DFT results

At the MACE-MPA-0 (machine-learned potential) level, the neutral Ga vacancy (site 4 of 4) in orthorhombic Ga2AlP2As [Pmm2] (24 atoms per supercell, pure elements as reference) shows a formation enthalpy of 3.7 eV. According to DFT-r2SCAN, Cl substituting for C in Nb2CN [P63/mmc] (1 in 8) has a ΔE_sub of 1.0 eV. According to HISS, the neutral Sb vacancy in a sheet of GaAl3N3Sb (32 atoms per supercell) (remark: doubtful) has an electronic density of states near the Fermi level (within about 0.4 eV) of 0.109 states/eV per atom. At the PET-OMAD-S (machine-learned potential) level, orthorhombic InGaPAs [Pmm2] shows a formation energy from the elements of -0.3 eV atom⁻¹. At the WC level, tetragonal Cu2Al5 [I4/mmm] shows a theoretical energy band gap of 0.0 eV. At the DFT-HSE06 level, a S-for-O substitution in rhombohedral CsRbSn2O3 [R-3m] (1/12 substitution) shows a theoretical widest band gap in the vicinity of the Fermi level of 1.664 eV and a theoretical energy gap between occupied and unoccupied states of 1.664 eV. According to rev-vdW-DF2, a (10-10)-oriented surface of rhombohedral LaPd2Ga [R-3m] (film 7.6 angstroms in thickness) has an electronic density of states near the Fermi level (within about 0.2 eV) of 0.666 states/eV per atom. At the DFT (LDA) level, NaHgF3 [R3c] (remark: doubtful: it includes the strain energy of another functional's geometry) shows a formation energy from the elements of -2.1 eV atom⁻¹. At the r2SCAN+SOC level, a (001)-oriented surface of tetragonal ZrTa4C5 [I4/mmm] (film 11.2 angstroms in thickness) shows an electronic density of states near the Fermi level (within about 0.2 eV) of 0.478 states/eV per atom. According to PET-MAD-S 1.6 (machine-learned potential), a (110)-oriented surface of tetragonal WPt4 [I4/m] (film 13.2 angstroms in thickness) has a surface energy σ of 2.3 J m⁻². At the DFT (LDA) level, a (010)-oriented surface of orthorhombic In2GaSb3 [Imm2] (film 13.5 angstroms in thickness) shows an E_vac − E_CBM of 4.2 eV. At the DFT-r2SCAN level, a neutral Ti-on-Si antisite (next to 4 Si, 2 Ta and 2 Ti) in ZrTiTa2Si8 [Amm2] (36-atom cell, from the pure elements) shows a formation enthalpy of 0.4 eV. At the GFN1-xTB (tight binding) level, Si substituting for Ti (site 1 of 2) in gamma-Ti3O5 [C2/c] (1 in 12) shows an electronic density of states near the Fermi level (within about 0.4 eV) of 1.290 states/eV per atom. At the DFT-r2SCAN level, a neutral N interstitial defect in tetragonal Ca2MnPt4Ga3 [P-4m2] (30 atoms per supercell) shows a largest atomic shift in the host crystal of 0.107 Å. At the BEEF-vdW level, monoclinic HfZrTiNi4P4 [Pm] (remark: doubtful: the average over energy may be far from the value at the Fermi level itself, and can even change the other way) shows an electronic density of states near the Fermi level (within about 0.4 eV) of 0.394 states/eV per atom. According to DFT-r2SCAN, a neutral Sc-on-Sb antisite in tetragonal SrScSb [P4/nmm] (24 atoms per supercell, pure elements as reference) has a formation enthalpy of 4.7 eV. According to HISS, a Se-for-N substitution (next to 4 Nb and 2 Zr) in orthorhombic ZrNbCN [Pmm2] (1/8 substitution) has an electronic density of states near the Fermi level (within about 0.4 eV) of 0.201 states/eV per atom. According to DFT-r2SCAN, a (110)-oriented surface of orthorhombic Mg3ZrAu2 [Pmc2_1] (film 4.0 angstroms in thickness) has a work function of 3.7 eV. According to vdW-DF3-opt1, Na substituting for Hf in rock-salt HfC [Fm-3m] (1 in 16) has an electronic density of states near the Fermi level (within about 0.4 eV) of 0.258 states/eV per atom. According to DFT-HSE06, a (010)-oriented surface of orthorhombic FeCo6Ga5 [Cmmm] (film 18.1 angstroms in thickness) (remark: doubtful: the cells may be in different spin or electronic states, so their differences needn't come from the stated change) has a magnetic moment per atom of 0.9 μB/atom. According to DFT-r2SCAN, the neutral Ge vacancy (site 3 of 4) in tetragonal Ge3Si2 [I-4m2] (30 atoms per supercell) has an average outward relaxation of the first-neighbor shell around the defect of -0.644 Å and a largest atomic shift in the host crystal of 2.336 Å. At the HISS level, a (010)-oriented surface of orthorhombic Ca6PdAu5 [Cmmm] (film 22.6 angstroms in thickness) shows a theoretical energy band gap of 0.0 eV. At the DFT (LDA) level, the neutral O vacancy (next to 1 Os) in double perovskite Ca2OsInO6 (40 atoms per supercell) (remark: not the ground state) shows a net μ_spin per cell of 11.93 μB and a largest atomic spin magnetic moment of 1.903 μB. At the DFT-HSE06 level, tetragonal VNiGa [I4mm] shows an electronic density of states near the Fermi level (within about 0.2 eV) of 0.502 states/eV per atom and a ⟨vF⟩ of 3.846 10⁵ m/s.